Simulation summary

Crystal; Space group; Method; Result
Ag3PdBr8; #166; r2SCAN+rVV10; "monolayer work function 6.32 eV; net magnetic moment of the monolayer 1 μB per formula unit; geometric thickness of one layer (without vdW radii) 2.96 Å; lattice strain on going from bulk to free-standing monolayer 0.9 %; stacking period per layer in the parent crystal 5.89 Å; distance of closest approach between atoms of different layers 3.66 Å"
PtInTe4; #12; r2SCAN+rVV10; "monolayer work function 5.10 eV; geometric thickness of one layer (without vdW radii) 3.48 Å; stacking period per layer in the parent crystal 5.55 Å; distance of closest approach between atoms of different layers 3.36 Å"
RhVTe4; #10; r2SCAN+rVV10; "monolayer work function 5.12 eV; net magnetic moment of the monolayer 1.58 μB per formula unit; geometric thickness of one layer (without vdW radii) 3.37 Å; stacking period per layer in the parent crystal 5.94 Å; distance of closest approach between atoms of different layers 3.63 Å"
Ti3P2S8; #164; r2SCAN+rVV10; "monolayer work function 4.61 eV; net magnetic moment of the monolayer 2 μB per formula unit; geometric thickness of one layer (without vdW radii) 4.92 Å; lattice strain on going from bulk to free-standing monolayer 0.5 %; stacking period per layer in the parent crystal 7.06 Å; distance of closest approach between atoms of different layers 3.27 Å"
ScPu2Cl6; #12; r2SCAN+rVV10; "monolayer work function 4.04 eV; net magnetic moment of the monolayer 13 μB per formula unit; geometric thickness of one layer (without vdW radii) 4.04 Å; lattice strain on going from bulk to free-standing monolayer 0.0 %; stacking period per layer in the parent crystal 6.34 Å; distance of closest approach between atoms of different layers 3.56 Å"
BaMnSi; #63; r2SCAN+rVV10; "monolayer work function 2.21 eV; geometric thickness of one layer (without vdW radii) 5.50 Å; stacking period per layer in the parent crystal 9.84 Å; distance of closest approach between atoms of different layers 4.82 Å"
SnIrS3; #11; r2SCAN+rVV10; "monolayer work function 5.56 eV; geometric thickness of one layer (without vdW radii) 5.90 Å; stacking period per layer in the parent crystal 8.63 Å; distance of closest approach between atoms of different layers 3.58 Å"
TaNTe; R-3m; r2SCAN+rVV10; "monolayer work function 4.76 eV; geometric thickness of one layer (without vdW radii) 6.70 Å; lattice strain on going from bulk to free-standing monolayer 0.0 %; stacking period per layer in the parent crystal 10.40 Å; distance of closest approach between atoms of different layers 4.22 Å"
ZrF; R-3m; r2SCAN+rVV10; "monolayer work function 3.25 eV; geometric thickness of one layer (without vdW radii) 4.95 Å; lattice strain on going from bulk to free-standing monolayer -0.2 %; stacking period per layer in the parent crystal 7.09 Å; distance of closest approach between atoms of different layers 2.87 Å"
Nb2MoSe6; C2/m; r2SCAN+rVV10; "monolayer work function 5.45 eV; geometric thickness of one layer (without vdW radii) 3.56 Å; stacking period per layer in the parent crystal 6.46 Å; distance of closest approach between atoms of different layers 3.61 Å"
Ba2MgPd2; #166; r2SCAN+rVV10; "monolayer work function 2.48 eV; geometric thickness of one layer (without vdW radii) 5.12 Å; lattice strain on going from bulk to free-standing monolayer 0.8 %; stacking period per layer in the parent crystal 9.87 Å; distance of closest approach between atoms of different layers 4.63 Å"
CuMn3O8; #166; r2SCAN+U+rVV10; "monolayer work function 8.29 eV; net magnetic moment of the monolayer 8 μB per formula unit; geometric thickness of one layer (without vdW radii) 1.91 Å; lattice strain on going from bulk to free-standing monolayer -0.3 %; stacking period per layer in the parent crystal 4.37 Å; distance of closest approach between atoms of different layers 2.97 Å"
Bi3SnS6; #11; r2SCAN+rVV10; "monolayer work function 4.68 eV; geometric thickness of one layer (without vdW radii) 10.04 Å; stacking period per layer in the parent crystal 11.14 Å; distance of closest approach between atoms of different layers 3.17 Å"
MnFeSe4; C2/m; r2SCAN+rVV10; "monolayer work function 5.27 eV; net magnetic moment of the monolayer 3.01 μB per formula unit; geometric thickness of one layer (without vdW radii) 2.82 Å; stacking period per layer in the parent crystal 5.59 Å; distance of closest approach between atoms of different layers 3.47 Å"
MnVS4; #10; r2SCAN+rVV10; "monolayer work function 6.00 eV; net magnetic moment of the monolayer 4.01 μB per formula unit; geometric thickness of one layer (without vdW radii) 2.74 Å; lattice strain on going from bulk to free-standing monolayer -0.5 %; stacking period per layer in the parent crystal 5.59 Å; distance of closest approach between atoms of different layers 3.46 Å"
CoMnS2; #115; r2SCAN+rVV10; "monolayer work function 5.25 eV; net magnetic moment of the monolayer 2 μB per formula unit; geometric thickness of one layer (without vdW radii) 2.52 Å; lattice strain on going from bulk to free-standing monolayer -1.5 %; stacking period per layer in the parent crystal 4.79 Å; distance of closest approach between atoms of different layers 3.65 Å"
Cr3(PO4)4; Cccm; r2SCAN+U+rVV10; "monolayer work function 8.96 eV; net magnetic moment of the monolayer 6 μB per formula unit; geometric thickness of one layer (without vdW radii) 8.83 Å; lattice strain on going from bulk to free-standing monolayer 0.0 %; stacking period per layer in the parent crystal 9.43 Å; distance of closest approach between atoms of different layers 2.97 Å"
Pt3AlO8; #166; r2SCAN+rVV10; "monolayer work function 7.76 eV; net magnetic moment of the monolayer 1 μB per formula unit; geometric thickness of one layer (without vdW radii) 1.95 Å; lattice strain on going from bulk to free-standing monolayer -0.3 %; stacking period per layer in the parent crystal 4.27 Å; distance of closest approach between atoms of different layers 2.93 Å"
TiVS4; #12; r2SCAN+rVV10; "monolayer work function 6.07 eV; net magnetic moment of the monolayer 1.04 μB per formula unit; geometric thickness of one layer (without vdW radii) 2.87 Å; lattice strain on going from bulk to free-standing monolayer 0.0 %; stacking period per layer in the parent crystal 5.76 Å; distance of closest approach between atoms of different layers 3.46 Å"